Computed values

Q: What does rev-vdW-DF2 give for solid Ti(C12H21Si)2(NH2) (C12H21Si has SMILES Cc1c(C)c([Si](C)(C)C)[c-](C)c1C) (2 formula units per primitive cell of the P-1 molecular crystal)?
A: The mean Ti-N bond length is 1.955 Å, the mean Ti-C bond length is 2.404 Å, the shortest intermolecular C-H contact is 2.61 Å, the shortest intermolecular H-H contact is 2.13 Å and the shortest intermolecular C-C contact is 3.46 Å.

Task: estimate the r2SCAN+rVV10 result for the band of the bend of OH bonded to Al and Hf (the higher in wavenumber of 2 such; one mode per cell) at the reacting site after the step O-H* + HfCl4 → O-HfCl3* + HCl on AlN(10-10) surface with each top-layer Al capped by one OH and each top-layer N by one H (simulation cell of 0.9 nm²) (remark: not checked against measurements; the product may have lower forms).
Answer: infrared intensity (per cell, field normal to the surface) 57 km/mol

Q: What does ωB97M-V with measured sublimation enthalpies and rev-vdW-DF2's formation energy of the solid give for ScI3(g) + 5/2 SiH2Cl2(g) → ScSi(s) + 3/2 SiI2(g) + 5 HCl(g) (remark: this method missed its lab check)?
A: The reaction enthalpy at 298 K is 6.00 eV.

Q: What does r2SCAN on r2SCAN+rVV10 geometries give for a C atom (in C4H10Al; bonded to 3 H and C; 1.5 Å above the adsorbate-free surface's top heavy atom) of reacted AlEt3 (split into C4H10Al (on O) and C2H5 (on Zn)) on (0001) face of wurtzite-structure ZnO after hydroxylation, carrying 5.6 OH bridges per nm² (adsorbed at an areal density of 0.92/nm²) (remark: the slab has an unscreened polarization field; other products may be lower)?
A: The Bader charge of C (ground state) is 0.07 e, the Bader charge of C (with the core hole, counting its charge) is -1.08 e and the adsorbate's gain of Bader electrons with the core hole (which overstates the charge transfer) is 0.15.

Task: estimate the transition-state theory on rev-vdW-DF2 on r2SCAN+rVV10 geometries result for one He atom in SiOₓ (amorphous, x = 1.75, cell formula Si40O70) (remark: not checked against measurements; the glass is a bond-switching model; uncertain by an order of magnitude or more; a real film may be far more permeable).
Answer: log10 of the permeability in mol/(m s Pa) (dilute gas, 25 °C, median over 5 cells) -18.0, log10 of the permeability in mol/(m s Pa) (dilute gas, 200 °C, median over 5 cells) -16.3, log10 of the permeability in mol/(m s Pa) (dilute gas, 400 °C, median over 5 cells) -15.3 and log10 of the permeability in mol/(m s Pa) (dilute gas, 900 °C, median over 5 cells) -14.4

Q: What does PBEsol on rescaled r2SCAN geometries give for a freestanding 2.2 nm thick membrane with (100) surface orientation, made of cubic NTa (space group Fm-3m, #225) (10-layer slab) (remark: this method missed its lab check on elements' work functions)?
A: The work function is 3.24 eV.

Q: What does r2SCAN on HSE06 geometries give for a phosphorus–boron defect pair (P(Si)–B(C)) in 3C-CSi (3C polytype, charge +1, spin 1/2, about Cs symmetry, nucleus: C with 4 Si at 1.89 Å, 6.16 Å from the atom with the most spin, mean of 2 alike) (remark: probably depends on the cell's size; in a test radical the isotropic part was over 25% off the all-electron value)?
A: The isotropic ¹³C hyperfine coupling a is 4.92 MHz and the axial ¹³C hyperfine coupling b (A∥ = a + 2b) is 2.53 MHz.

Task: estimate the HSE06-D3(BJ)//r2SCAN+rVV10 result for the reaction O-WF5* + glycol → O-WF4(OCH2CH2OH)* + HF (co-reactant's ligand exchange; following O-H* + WF6 → O-WF5* + HF; the grafted W is bonded to one O of the surface) on α-cristobalite SiO2(101) with 4.9 single silanols per nm² (1.63 nm² cell) (remark: r2SCAN+rVV10 missed its lab check on barriers).
Answer: activation barrier (from the adsorbed state) 0.99 eV, transition-state energy (relative to the separated reactants) -0.10 eV and reverse barrier (from the adsorbed products) 0.95 eV

Q: What does r2SCAN+rVV10 give for Co/Ir(111) (single Co adatom, 0.25 ML O) (remark: the adatom is metastable, as it's lower once it enters or rearranges the surface; functionals disagree on its spin; the added element's arrangement is assumed)?
A: The distance to the nearest O atom (at its lowest site) is 1.72 Å, the height above the clean surface's outermost atom (at its lowest site) is 0.62 Å, the Bader charge (at its lowest site) is 0.78 e and the magnitude of its Hirshfeld spin moment (at its lowest site) is 2.05 μB.

Q: What does DFT (r2SCAN) give for a hydrogen–carbon defect pair (H(i)–C(As)) in cubic AsB (charge 0, C3v symmetry, local vibrational mode: the 9th highest of 9, degenerate, in a phonon gap)?
A: The share of the mode's kinetic energy (on a B 1.42 Å from the defect's H) is 0.35, the share of the mode's kinetic energy (on the defect's C) is 0.29, the share of the mode's kinetic energy (on a B 1.70 Å from the defect's C, the highest in share of 3 such) is 0.10, the share of the mode's kinetic energy (on a B 1.70 Å from the defect's C, the 2nd highest in share of 3 such) is 0.05, the share of the mode's kinetic energy (on a B 1.70 Å from the defect's C, the 3rd highest in share of 3 such) is 0.04 and the angle of the motion from a ⟨110⟩ direction (for the defect's C) is 9 degrees.

Task: estimate the PW6B95-D3(BJ)//ωB97X-D3(BJ) result for the reactant complex (RC) for the ligand-exchange reaction IrCl3 + Al(C2H5)3 → Ir(C2H5)Cl2 + Al(C2H5)2Cl in the gas phase (spin triplet) (remark: not checked against measurements; strong spin-orbit coupling is left out).
Answer: enthalpy at 298 K relative to the separated reactants -111.6 kJ/mol

Task: estimate the r2SCAN + one-dimensional multiphonon theory with HSE06 coupling result for Bi on Si's site next to Te on Si's site in diamond cubic Si (space group Fd-3m) (net spin 1 μB at charge +2 and 0 μB at charge +1) (remark: one charge is never the lowest (negative U); it has rearranged away from the named sites; the pair isn't bound at some charges; one charge would lose its carrier to a band; such values missed their lab check badly, and real capture can be far faster).
Answer: direct multiphonon capture cross-section at 300 K (hole capture at charge +1) 3.2e-19 cm²

Q: What does PBEsol on r2SCAN geometries give for the recoil ejection of H from the surface of initially clean asymmetric-dimer Ge(100)-p(2×2) with HCl added to a coverage of 0.8 × 10¹⁴ cm⁻² (T = 0 K, cell area A = 1.28 nm², outward recoil ⊥ surface, H bound to 1 surface Ge, height −0.52 Å relative to the topmost atom) (remark: the same calculation in r2SCAN missed its lab check on differences between elements' cohesive energies)?
A: The frozen-atom removal energy (to take neutral H far away with every atom frozen) is 3.10 eV.

Q: What does G0W0@ωB97X-D3(BJ)//ωB97X-D3(BJ) give for gaseous InMe(NHMe) (name: methyl(methylamido)indium) (remark: not checked against measurements)?
A: The binding energy of occupied level 1 (counted from the highest, with levels of like energy grouped) is 7.4 eV, the binding energy of occupied level 2 (counted from the highest, with levels of like energy grouped) is 8.3 eV, the binding energy of occupied level 3 (counted from the highest, with levels of like energy grouped) is 9.8 eV, the binding energy of occupied level 4 (counted from the highest, with levels of like energy grouped) is 10.4 eV, the binding energy of occupied level 5 (counted from the highest, with levels of like energy grouped) is 12.4 eV and the binding energy of occupied level 6 (counted from the highest, with levels of like energy grouped) is 12.8 eV.

Task: estimate the rev-vdW-DF2 result for the band of the antisymmetric N-H stretch of weakly hydrogen-bonded NH2 bonded to Si (one mode per cell) at the reacting site after the step N-H* + SiMe3(NMe2) → N-SiMe3* + HNMe2 on amorphous Si3N4 with 4.3 NH2 and 4.3 NH per nm² (1.2 nm² cell) (remark: one small patch, and a learned potential made the glass; the product may have lower forms).
Answer: mean length of the stretching bonds 1.026 Å

Task: estimate the optB86b-vdW result for an antiparallel bilayer of H-WTe2 in AbA BaB stacking (sites lettered from the bottom, anions in capitals) (remark: not checked against measurements).
Answer: valence band maximum relative to the vacuum above -4.807 eV and conduction band minimum relative to the vacuum above -3.788 eV